Computed values

ScGaAl2As4 [I4/mmm]; PBEsol (remark: doubtful); average DOS within approximately ±0.4 eV of the Fermi level: 0.391 states/eV per atom
HfZr2CN2 [P3m1], O_N center (next to 3 Hf and 3 Zr), substitution level 1/8; AM05; average DOS within approximately ±0.4 eV of the Fermi level: 0.283 states/eV per atom
CdSn2CuO4 [P4mm]; r²SCAN+D3(BJ); average DOS within approximately ±0.4 eV of the Fermi level: 0.211 states/eV per atom
La4CuPtO8 [Cmmm]; PBEsol (remark: doubtful); average DOS within approximately ±0.4 eV of the Fermi level: 0.322 states/eV per atom; spin polarization ratio near the Fermi energy: -10.75 %; maximum spin magnetic moment on a single atom: 0.150 μ_B
TiMoCo6 [P-6m2]; r²SCAN+rVV10; average DOS within approximately ±0.4 eV of the Fermi level: 0.968 states/eV per atom
VO2(B); PW91; average DOS within approximately ±0.4 eV of the Fermi level: 0.448 states/eV per atom; spin polarization ratio near the Fermi energy: 82.56 %; maximum spin magnetic moment on a single atom: 1.153 μ_B
ScNi3 [Pm-3m]; TPSS; average DOS within approximately ±0.4 eV of the Fermi level: 0.818 states/eV per atom; spin polarization ratio near the Fermi energy: -35.02 %; maximum spin magnetic moment on a single atom: 0.244 μ_B
Ti8C5 [R-3m], P_C center (site 3 of 3), 20% P doping; r2SCAN; average DOS within approximately ±0.4 eV of the Fermi level: 0.448 states/eV per atom
Ta2W2CN3 [Cmm2], Hf_W center, substitution level 1/8; LDA; average DOS within approximately ±0.4 eV of the Fermi level: 0.132 states/eV per atom
W2MoGeSi5 [Fmm2], neutral Ge-on-W antisite, 27-atom cell; PBEsol; average DOS within approximately ±0.4 eV of the Fermi level: 0.244 states/eV per atom
TiTa3Al2C2 [P3m1], V_Ti^{0} center, supercell size: 32 atoms; TPSS; average DOS within approximately ±0.4 eV of the Fermi level: 0.331 states/eV per atom
TiMoC [I-4m2]; SCAN; average DOS within approximately ±0.4 eV of the Fermi level: 0.563 states/eV per atom
Sn5Ge4Si [Cm]; PBEsol; average DOS within approximately ±0.4 eV of the Fermi level: 0.105 states/eV per atom
NaAlSi [P4/nmm], +0.75% biaxial strain in the (001) plane; SCAN; average DOS within approximately ±0.4 eV of the Fermi level: 0.116 states/eV per atom
HfZrN [Pmn21], V_Hf^{0} center, supercell size: 24 atoms; PBEsol; average DOS within approximately ±0.4 eV of the Fermi level: 0.576 states/eV per atom
Pd [Fm-3m], V_Pd^{0} center, supercell size: 27 atoms; PBE (remark: doubtful); average DOS within approximately ±0.4 eV of the Fermi level: 1.638 states/eV per atom